First-principles data

compound & symmetry & system & theory & remark & result & measured \\
\hline
tetragonal NbRh8 & I4/mmm & (1 1 0)-oriented surface, 11.4 Å thin film & DFT-PBEsol & - & surface energy 2.7 J/m2 & - \\
CsCl-type PdIn & - & substitutional Ru impurity at the Pd site (Ru_Pd), 1-in-16 replacement & DFT (r2SCAN) & - & substitution energy 1.1 eV & - \\
orthorhombic ordered SrSe0.25Te0.75 & Cmmm & - & DFT (r2SCAN) & doubtful & mean electron effective mass 0.36 m_e & - \\
PbTe2 & I4/mcm & - & DFT-PBEsol & - & density of states within about 0.2 eV of the Fermi level 0.187 states/eV per atom & - \\
tetragonal ordered CuIn0.5Al0.5Te2 & I-42m & (1 0 0)-oriented surface, 15.2 Å thin film & DFT (r2SCAN) & - & surface energy 0.6 J/m2 & - \\
SrTaIr2Al & I-4m2 & neutral Ir vacancy, 25-atom cell, from the pure elements & DFT (r2SCAN) & - & formation energy 3.5 eV & - \\
triclinic In3Ga3AlSb7 & P1 & neutral antisite Al on the In sublattice (Al_In) (site 1 of 3), 28-atom supercell, elemental reference states & PET-OMAD-S (machine-learned potential) & - & formation energy -0.1 eV & - \\
Ga2O3 & Pbcn & (010) surface, 10.0 Å film & DFT (LDA) & - & electron affinity 6.0 eV & Ga2O3 (β): electron affinity = 4 eV (bulk) \\
RaPo & Fm-3m & - & PET-MAD-S 1.6 (machine-learned potential) & - & formation energy -1.8 eV/atom & - \\
B6N3P2As & P3m1 & neutral As vacancy, 48-atom cell, from the pure elements & DFT-PBEsol & - & formation energy 1.6 eV & - \\
orthorhombic ordered Cs0.25K0.75ScTe2 & Imm2 & - & PET-OMat-S (machine-learned potential) & - & volume 34 Å³/atom & - \\
orthorhombic SrCu3O4 & Cmmm & - & PBEsol+DMFT & - & largest lasting moment of a d shell in the paramagnet 0.471 μB; largest instantaneous moment of a d shell 0.910 μB & - \\
cubic Rh3Ni & Pm-3m & (1 1 1)-oriented surface, 6.4 Å thin film & DFT (LDA) & doubtful: it includes the strain energy of another functional's geometry & surface energy 2.6 J/m2 & - \\
hexagonal Sb2Te & - & substitutional Sn impurity at the Sb site (Sn_Sb) (site 1 of 3), 1-in-24 replacement & SOGGA & doubtful: it includes the strain energy of another functional's geometry & substitution energy 0.0 eV & - \\
hexagonal CaYPd4Al2 & P-6m2 & (11-20)-oriented surface, 8.6 Å thin film & DFT (r2SCAN) & - & surface energy 1.3 J/m2 & - \\
Ta3Nb13 & Amm2 & neutral Nb-on-Ta antisite (next to 6 Nb and 2 Ta), 32-atom cell, Ta-rich & DFT (r2SCAN) & - & formation energy 0.0 eV & - \\
orthorhombic La2InGe & Amm2 & - & PET-OMat-S (machine-learned potential) & - & volume 30 Å³/atom & - \\
monoclinic RuSe2 & C2/m & freestanding sheet, 1L & SevenNet-0 (machine-learned potential) & doubtful: it includes the strain energy of another functional's geometry & formation energy -0.3 eV/atom & - \\
trigonal TaSn2S4Se2 & P-3m1 & neutral native Sn interstitial (Sn_i), 36-atom supercell, elemental reference states & MS-B86bl & doubtful: it includes the strain energy of another functional's geometry & formation energy 0.9 eV & - \\
Ti3FeIr2 & P4/mmm & (101) surface, 11.2 Å film & TASK & - & density of states within about 0.2 eV of the Fermi level 0.523 states/eV per atom & - \\
orthorhombic ordered In0.6Ga0.4As0.6Sb0.4 & Imm2 & (0 1 0)-oriented surface, 4.3 Å thin film & r²SCAN+D3(BJ) & - & ionization energy 4.7 eV & - \\
kesterite-type Cu2ZnSnSe4 & - & substitutional Pd impurity at the Sn site (Pd_Sn), 1-in-4 replacement & DFT (LDA) & doubtful: it includes the strain energy of another functional's geometry & substitution energy 1.4 eV & - \\
Ca4H3F5 & P-43m & - & TM & - & computed band gap 4.8 eV & - \\
orthorhombic Ru2AlP & Cmcm & - & r²SCAN+rVV10 & - & computed band gap 0.0 eV & - \\
Ca2CoTeO6 & P21/c & (010) surface, 5.6 Å film & hybrid DFT (HSE06) & - & surface energy 1.4 J/m2 & - \\
monoclinic Co4PtNiAl2 & C2/m & - & DFT (LDA) & - & density of states within about 0.4 eV of the Fermi level 1.233 states/eV per atom; spin polarisation near the Fermi level -41.04 %; largest spin moment on one atom 1.192 μB & - \\
RuSn2 & I4/mcm & (100) surface, 6.4 Å film & DFT (r2SCAN) & - & work function 4.1 eV & - \\
4H-ZnS & P63mc & Te substituting for S (site 1 of 2), 1 in 16 & DFT (r2SCAN) & - & lattice constant a 3.842 Å; lattice constant c 12.57 Å; mean distance from the doped site to its 4 nearest neighbours 2.543 Å; change in volume per atom 2.624 % & - \\
trigonal CoTeS & P3m1 & freestanding sheet, 1L & hybrid DFT (HSE06) & doubtful: it includes the strain energy of another functional's geometry & formation energy -0.2 eV/atom & - \\
hexagonal Mg2PdAl & P6_3/mmc & (0001)-oriented surface, 4.3 Å thin film & r²SCAN+SOC & doubtful: it includes the strain energy of another functional's geometry & surface energy 0.9 J/m2 & - \\
Bi2SSe2 & Pnma & (010) surface, 4.1 Å film & r²SCAN+D3(BJ)-ATM & doubtful: it includes the strain energy of another functional's geometry & surface energy 0.3 J/m2 & - \\
K2HgGeSe4 & I-42m & - & BLYP & - & computed smallest direct gap 1.847 eV & - \\